Compound, Symmetry, System, Method, Remark, Result
FeCo2AlC, P4/mmm, "+2% biaxial strain in the (100) plane, other dimensions held", revTPSS, -, magnetic moment per atom 0.31 Bohr magnetons per atom
GaZnCsF6, No. 149, -, PBEsol, -, formation energy from the elements -2.63 eV atom⁻¹
CdMgZnSSe2, Cc, -, HSE06, -, ω_max(Γ) of the simulation cell 336.7 cm-1; enthalpy of mixing ΔH_mix from the Imm2 end members CdZn2SSe2 and CdMg2SSe2 3.735 meV atom⁻¹
MgSrCs2I2Br4, No. 139, -, MACE-MPA-0+D3(BJ) (machine-learned potential), without LO-TO splitting, maximum zone-center phonon frequency (no LO-TO splitting) 216 cm-1
Sr2CAs2ClBr, No. 8, -1% uniaxial strain along [010], HSE06, -, frequency of the lowest Γ-point optical mode (negative values denote imaginary frequencies) 36.06 cm-1
AlBP2, P-4m2, -, HSE06, -, calculated band gap 1.33 eV
Hf2CaBaO6, No. 44, -, r2SCAN, -, electron effective mass m* 0.85 m_0
Ga3Au4, No. 139, -, HSE06, -, formation energy from the elements -0.16 eV atom⁻¹
CuRhHf4, No. 123, on the lattice of Hf4RhAu, r2SCAN, -, calculated band gap 0.00 eV
BaCa4Te5, No. 139, -, optB88-vdW, doubtful: it includes the strain energy of another functional's geometry, formation energy from the elements -1.75 eV atom⁻¹
Al2GaN3, No. 164, "+2% uniaxial strain along [11-20], other dimensions held", r2SCAN, -, E(ε) − E(0) 6.059 meV atom⁻¹; tension-positive uniaxial stress 11.30 GPa
MgBaN12, No. 22, -, HSE06, -, electron effective mass m* 0.73 m_0
Zr2BiKO6, No. 99, on the lattice of KBiTi2O6, r2SCAN, -, frequency of the lowest Γ-point optical mode (negative values denote imaginary frequencies) -74.64 cm-1
In2GaAs2Sb, P-3m1, -, PBEsol+D3, -, "near-Fermi-level density of states (DOS, window half-width ≈ 0.2 eV) 0.483 states/eV per atom"
BiPTe, C2/m, at 1 GPa, rVV10, -, calculated band gap 0.00 eV
AlSc4N5, No. 71, -, PET-OMAD-S (machine-learned potential), -, formation energy from the elements -1.89 eV atom⁻¹
Au4Hf, No. 87, +1% uniaxial strain along [001], LDA, -, "near-Fermi-level density of states (DOS, window half-width ≈ 0.2 eV) 0.299 states/eV per atom; E(ε) − E(0) 0.359 meV atom⁻¹; tension-positive uniaxial stress 0.748 GPa"
Mo4CoNb, No. 35, "+2.4% biaxial strain in the (001) plane, other dimensions held", PET-MAD-S 1.6 (machine-learned potential), -, frequency of the lowest Γ-point optical mode (negative values denote imaginary frequencies) 51.67 cm-1
GaInB2N4, No. 121, -, PBEsol, -, stiffness matrix element C13 167.5 GPa; stiffness matrix element C33 446.6 GPa; stiffness matrix element C44 157.7 GPa; Hill-averaged Poisson ratio 0.255; empirically estimated Vickers hardness 21.13 GPa; isotropic aggregate VP 8.453 km/s
Pt3SnO8, No. 12, -, PBEsol, doubtful, ⟨ε∞⟩ 12.12; n∞ (orientational average) 3.482
Pb2VI6, No. 12, -, LC-ωPBE, -, magnetic moment per atom 0.33 Bohr magnetons per atom
Ca2SCl2, P-3m1, -, HSE06+D3(BJ), -, frequency of the lowest Γ-point optical mode (negative values denote imaginary frequencies) 98.84 cm-1
AlGaCuIr, No. 67, -, r2SCAN, -, formation energy from the elements -0.56 eV atom⁻¹
Pt2PdSrO6, No. 65, -, SOGGA, without LO-TO splitting, maximum zone-center phonon frequency (no LO-TO splitting) 674 cm-1